[PBE, from the Fermi surface] half-Heusler FeTiSb: average plasma frequency = 2.76 eV
[GGA-PBE] B2 ZrPd (Pm-3m): total magnetic moment per atom = 0.00 μB per atom
[r²SCAN] InPt2Sb (Pmma): ρ = 12.75 g/cm3, energy relative to competing phases = -7 meV/atom, atomisation energy per atom = 4.65 eV per atom, DOS at EF = 0.33 per eV per atom
[r²SCAN] Zn3NaRbO4 (Cm): ρ = 4.97 g/cm3, energy relative to competing phases = 8 meV/atom, atomisation energy per atom = 3.53 eV per atom
[HSE] rubidium dibromoiodate (C2/m): computed E_gap = 2.72 eV
[r²SCAN] NbNiP2 (Pnma): ρ = 6.30 g/cm3, energy relative to competing phases = 278 meV/atom, atomisation energy per atom = 5.00 eV per atom, DOS at EF = 0.47 per eV per atom; vs observed: density = 6.25 g/cm³ (orthorhombic, directly measured density)
[r²SCAN] AlBeBaI7 (P1): clamped-ion dielectric permittivity ε(∞) = 3.61
[r²SCAN] NbBiS2 (P63/mmc): minimum plasma frequency over all directions = 1.53 eV, maximum plasma frequency over all directions = 6.17 eV, root mean square Fermi velocity = 11.95 10⁵ m/s, ρ0λ = 23.4 10⁻¹⁶ Ω m², ρ0λ along the optimal transport axis = 16.6 10⁻¹⁶ Ω m², ρλ along the worst axis = 138.2 10⁻¹⁶ Ω m²
[r2SCAN, from the optical spectrum] TiLiO2 (I41/amd): plasma frequency ωp of the free electrons = 2.75 eV
[r2SCAN, from the optical spectrum] Co4YB4 (P42/nmc): plasma frequency ωp of the free electrons = 2.20 eV
[r2SCAN, quasi-harmonic to first order] LuBa2RbSi2O8 (C2/c): average linear CTE at room temperature (r2SCAN) = 11.5 10⁻⁶/K, mean αL (r²SCAN, 300–1000 K) = 12.5 10⁻⁶/K, mode-averaged Grüneisen parameter at room temperature calculated with the r²SCAN functional = 1.48, (∂P/∂T)_V at room temperature (r2SCAN) = 3.01 MPa/K
[r²SCAN] HfSrP2 (R-3m): total magnetic moment per atom = 0.00 μB per atom
[r2SCAN+rVV10, for the best-conducting or the mean polarisation] GaZnTh (Immm): lowest plasmon resonance energy (max-conductivity or avg. polarization) = 14.02 eV
[HSE] K3GeF7 (P4/mbm): computed minimum direct energy gap = 7.20 eV
[r²SCAN] Al2YC2 (P63/mmc): E_form = -0.43 eV per atom
[r2SCAN+U] CrNi2LiO4 (Fmmm): total magnetic moment per atom = 0.00 μB per atom
[r2SCAN+rVV10] Sc3ZrC3 (R3c): spin polarization of the current (negative for minority spin) = 0.0 %, root mean square Fermi velocity = 2.14 10⁵ m/s, minimum plasma frequency over all directions = 2.19 eV, ρ0λ = 22.0 10⁻¹⁶ Ω m², ρ0λ along the optimal transport axis = 18.7 10⁻¹⁶ Ω m², ρλ along the worst axis = 24.1 10⁻¹⁶ Ω m²
[r²SCAN] BiRhBa8 (R-3): E_form = -0.32 eV per atom
[GGA-PBEsol] ThS (Fm-3m): electrical resistivity due to phonon scattering at room temperature along the least resistive direction = 6.95 micro-ohm cm, electrical resistivity anisotropy ratio (max/min) = 1.00, Ziman resistivity ρe-ph at T = 77 K = 1.29 micro-ohm cm, phonon-limited temperature coefficient of resistivity α (300 K) = 0.36 % per K, Drude scattering time τ at room temperature = 19.4 fs, PBEsol plasma energy = 6.03 eV
[r2SCAN+D4] GeSiAsH (Pnma): E_form = 0.00 eV per atom
[r²SCAN] K2CuP (Cmcm), temperature: 600, doping: 21: conductivity mass for n-type doping of 10²¹ cm⁻³ at 600 K = 0.71 mₑ, Fermi surface complexity factor at an electron concentration of 10²¹ cm⁻³ and 600 K = 1.5, peak thermoelectric power factor (PF) for electrons along the most favorable axis at 600 K with a constant relaxation time of 10 fs = 24.8 μW/(cm K²), hole transport effective mass at 600 K and a carrier density of 10²¹ cm⁻³ = 4.92 mₑ, Fermi surface complexity factor at a hole concentration of 10²¹ cm⁻³ and 600 K = 0.8, peak thermoelectric power factor (PF) for holes along the most favourable axis at 600 K with a constant relaxation time of 10 fs = 50.8 μW/(cm K²)
[r2SCAN+rVV10] rosiaite-type lead metaantimonate: pressure coefficient of the mean refractive index = 3.34 10⁻³ per GPa, maximum stress-optic constant C = 10.53 per TPa, maximum acousto-optic figure of merit M2 for longitudinal waves = 4.63 10⁻¹⁵ s³/kg, maximum Brillouin figure of merit n⁷p²/(ρv) = 149 10⁻⁹ m² s/kg
[r²SCAN] calcium lanthanum sulphide (I-42d): mean atomic volume = 23.6 Å3/atom
[HSE] GaMgGeN3 (Cc): total magnetic moment per atom = 0.00 μB per atom
[r²SCAN] Mn2SrSb2 (P-3m1): mh* along the heaviest direction = 1.40 mₑ, splitting between the top two valence bands at the VBM = 0.00 eV, minimum CB to CB+1 separation ΔE_min around the CBM = 0.75 eV, minimum energy spacing between the highest and second-highest valence bands near the band edge = 0.00 eV
[r²SCAN] BeZr2P2 (P63/mmc): mean atomic volume = 15.6 Å3/atom
[r2SCAN+rVV10] SiP2OF2 (P-1): computed Kane energy at the minimum direct band gap = 0.00 eV
[r²SCAN] Pd12BaB4 (Im-3): mean atomic volume = 14.8 Å3/atom
[optB86b-vdW] SbNH2S (Immm): total magnetic moment per atom = 0.00 μB per atom
[r²SCAN] MoLa2O6 (I41/acd): total magnetic moment per atom = 0.00 μB per atom
[r²SCAN] GaNbGe (Cmcm): lowest principal value of ρe-ph at room temperature from the r2SCAN functional = 14.64 micro-ohm cm, maximum-to-minimum directional resistivity ratio from the r²SCAN functional = 2.23, r2SCAN electron-phonon resistivity at 77 K in the Ziman approximation = 2.89 micro-ohm cm, temperature coefficient of resistivity (TCR) due to electron-phonon scattering at room temperature, calculated with r2SCAN = 0.376 % per K, Drude relaxation time at room temperature (r2SCAN) = 22.9 fs, ħω_p (r²SCAN) = 3.06 eV
[phonons alone in PBEsol, at 300 K] Ir2ZnGa (Fm-3m): electronic mean free path ℓ at room temperature = 37.3 nm